Calculated properties

Compound & Case & Functional & Remark & ⁶⁹Ga A-tensor eigenvalue of least magnitude [MHz] & ⁶⁹Ga A-tensor eigenvalue of intermediate magnitude [MHz] & Principal value of A(⁶⁹Ga) with the greatest magnitude [MHz] \\
\hline
gallium nitride (GaN) & complex formed by calcium incorporated on the gallium sublattice and germanium incorporated on the gallium sublattice (Ca_Ga–Ge_Ga), charge +1, spin 1/2, about C1 symmetry, nucleus: Ga with 4 N at 1.92 to 1.98 Å, 1.98 Å from the atom with the most spin & HSE06 & the isotropic part lacks core polarization & -78.2 & -81.8 & -86.2 \\